First-principles data

compound	symmetry	case	functional	remark	result
reaction Ni(iPr-dad)2* → Ni(iPr-dad)* + iPr-dad* on Ni-terminated δ-Ni2Si(100) (axes b < a < c)	-	iPr-dad: 1,4-diisopropyl-1,4-diazabutadiene	harmonic transition-state theory on RPBE//rev-vdW-DF2	-	log10 k_b (s⁻¹ per site, unit coverages) at 300 °C -12.3; log10 of the reaction probability per gas-surface collision at 300 °C -21.5
diffusion of the Si self-interstitial along the metastable form of the coincidence interface of C54 TiSi2(001) with N-terminated wurtzite AlN(000-1)	-	coincidence cell of 4:9 surface cells, in-plane misorientation 0.1°, AlN slab strained by 2.5% and 1.9%, a axis shortest and c axis longest	DFT (PBEsol)	the same calculation in r2SCAN missed its lab check; an idealized interface; the defect's lowest form includes an antisite, and might come apart; the clean interface may be only metastable	activation energy for migration along [110] 1.37 eV; E_m in the plane, perpendicular to [110] 1.37 eV; minimum migration barrier over directions, relative to the bulk value 1.27 eV; migration barrier in the easiest direction minus the bulk's, plus the segregation energy -1.14 eV
added nitrogen atom in amorphous W2N	-	in one cell, at the most stable site, with nearby atoms W 2.10, W 2.12, W 2.12, W 2.16, W 2.21, W 2.22 Å away, without zero-point energy	r2SCAN meta-GGA	not checked against measurements; a learned potential made the glass	solution energy per atom at the most stable site relative to N2 gas -1.46 eV
SiOCH, modeled as methylated amorphous SiO2 with 2.8 Si-CH3 and 1.4 OH per nm²	-	tetrakis(dimethylamido)hafnium adsorbed on a full inhibitor layer of (dimethylamino)trimethylsilane (bound by SiMe3(NMe2) + H* → SiC3H9* + C2H7N; 0.7 per nm²), 1.45 nm² periodic slab model	HSE06-D3(BJ)//r2SCAN+rVV10	not checked against measurements; one patch of a glass that a learned potential made; the slab may have a lower form	non-dissociative adsorption energy (negative if bound) -0.96 eV
CdMg	Pmma	geometry optimized at the r²SCAN level, axis convention b < a < c	r2SCAN + Boltzmann transport with a constant mean free path	this method missed its lab check; the bands' parts of the mean Hall coefficient nearly cancel, so unequal scattering could change even its sign	apparent carrier conc. n_Hall at 295 K (from magnitude of avg. R_H) 3.35 ×10²² cm⁻³; ratio of Hall mobility to mean free path (in nm) at 295 K 1.44 cm2/V·s
CaCu5-type Cu5Sr	P6/mmm	J ∥ [-12-10] on (10-11), single crystal, Fuchs-Sondheimer-type diffuse surfaces with p = 0	r2SCAN + a Boltzmann size-effect model	not checked against measurements; its bulk resistivity comes from a calculation that missed its lab check	square-wire resistivity at 295 K and 5 nm linewidth 36.4 μΩ·cm; square-wire resistivity at 295 K and 10 nm linewidth 25.4 μΩ·cm; square-wire resistivity at 295 K and 20 nm linewidth 19.6 μΩ·cm
O vacancy with added N near the interface of orthorhombic Hf0.5Zr0.5O2(100) on amorphous SiO2	-	0.3 Å from interface 1, on the orthorhombic Hf0.5Zr0.5O2 side	r2SCAN meta-GGA	one site in one model; a metastable level in HSE06; includes a wider rearrangement of the stack; the same calculation in HSE06 missed its lab check	Fermi energy, from the orthorhombic Hf0.5Zr0.5O2 VBM, at which charge states +3 and +2 are equally stable 1.55 eV; Fermi energy, from the orthorhombic Hf0.5Zr0.5O2 VBM, at which charge states +2 and +1 are equally stable 1.34 eV; Fermi energy, from the orthorhombic Hf0.5Zr0.5O2 VBM, at which charge states +1 and 0 are equally stable 1.26 eV
hydroxylated hexagonal La2O3(0001) with a surface OH concentration of 10.0 × 10¹⁴ cm⁻²	-	surface O atom (bonded to H and 3 La; 0.2 Å below the adsorbate-free surface's top heavy atom) beside the adsorbed product of the step O-H* + MoO2Cl2 → O-MoO2Cl* + HCl, at a coverage of 0.83/nm²	HSE06 ΔSCF on r2SCAN+rVV10 geometries	its lab check passed, but had no case like this; one of several forms of this termination; the surface is metastable, as it has a lower form; the product may have lower forms; a little less sure, as it converged slowly	O 1s core-electron binding energy (CEBE) from the adsorbate-free substrate's vacuum level on a scale anchored to one measured line 534.28 eV
isolated system of one neutral nitrogen atom and one neutral gallium atom	-	lowest-energy state found, separate α and β spatial orbitals	scalar-relativistic r2SCAN	-	N_α − N_β at R = 0.125 Å 0.00; N_α − N_β at R = 0.15 Å 0.00; N_α − N_β at R = 0.2 Å 0.00; N_α − N_β at R = 0.25 Å 0.00; N_α − N_β at R = 0.3 Å 0.00; N_α − N_β at R = 0.35 Å 0.00
CO2* → CO* + O* on Ru(0001) at a CO precoverage of 9.8 nm⁻²	-	periodic surface cell of 1.02 square nanometres	r2SCAN+rVV10//rev-vdW-DF2	the same calculation in rev-vdW-DF2 missed its lab check on clean surfaces' barriers; the barrier may be too high, as the path starts above the reactants' lowest state	activation energy (E_a) relative to the adsorbed reactant state 0.81 eV; reverse activation energy relative to the separately adsorbed products 1.41 eV
bare Mo(110)	-	C atom (in C4H10AlO; bonded to H, O and 2 C) of reacted AlMe2(OiPr) (split into C4H10AlO (on Mo) and CH3 (on Mo)), coverage 0.89 per nm²	r2SCAN ΔSCF on r2SCAN+rVV10 geometries	its lab check passed, but had no case like this; other products may be lower	Fermi-referenced C 1s XPS binding energy calibrated to a single measured peak 286.73 eV
gaseous GeMe(NH2)2	-	name: diamido(methyl)germanium	r2SCAN-D4//ωB97X-D3(BJ)	not checked against measurements	vertical ionisation energy (VIE) 6.96 eV; adiabatic ionisation energy 6.00 eV; vertical electron affinity EA_v 0.46 eV; adiabatic electron affinity 1.24 eV; VDE (anion) 2.13 eV